Calculated properties

compound; symmetry; case; functional; remark; result; measured
rhombohedral Cs4CdAs2; R-3m; -; HSE06; -; V/N 49.1 Å³/atom; -
monoclinic C8H7NS2; P21; -; r²SCAN+D3(BJ); -; V/N 11.0 Å³/atom; -
monoclinic Na2CaHfTe4; P2/m; (010)-plane biaxial strain: +2%; r²SCAN+D3(BJ)-ATM; -; V/N 30.8 Å³/atom; -
tetragonal PbPtO4; I41md; cell parameters taken from SnPtO4; HSE06; -; calculated bandgap 2.40 eV; -
tetragonal Sc5RhAu4; P4/mmm; -; r2SCAN; -; "density 9.822 g/cm³; mean nearest-neighbour (NN) spacing 2.891 Å; unit-cell parameter a 3.342 Å; c 16.89 Å; ⟨d⟩ from the Au site to its 8 NNs 2.923 Å"; -
tetragonal PbMgSe2; P4/mmm; -; TASK; -; average DOS within approximately ±0.2 eV of the Fermi level 0.178 states/eV per atom; -
cubic Y2Zr6SO; Fm-3m; -; TM; doubtful: it includes the strain energy of another functional's geometry; E_form -0.90 eV/atom; -
cubic Ba2SrMoO6; Fm-3m; -; r2SCAN; doubtful; harmonic mean of the directional hole effective masses 1.978 mₑ; -
rhombohedral PbSnO3; R3c; -; PBEsol; doubtful; "density 9.155 g/cm³; mean nearest-neighbour (NN) spacing 2.148 Å; unit-cell parameter a 5.775 Å; c 14.09 Å; ⟨d⟩ from the Sn site to its 6 NNs 2.071 Å"; PbSnO3 (phase not stated): density = 8.1 g/cm³
triclinic C6H11NO5; P1; +1.5% strain along the [010] axis, no transverse cell relaxation; DD-r²SCANH; -; calculated bandgap 9.25 eV; -
orthorhombic Ga4BPAs4; Imm2; (100)-plane biaxial strain: -1%; HSE06; -; "calculated smallest direct gap 1.005 eV; E(ε) − E(0) 2.515 meV/atom; average of the two in-plane principal stresses (tension taken as positive) -1.979 GPa"; -
tetragonal UAgSb2; P4/nmm; -; HSE06; -; "average DOS within approximately ±0.2 eV of the Fermi level 0.311 states/eV per atom; spin polarisation in the vicinity of the Fermi level 46.42 %; largest local spin magnetic moment μ_spin 2.690 μB"; -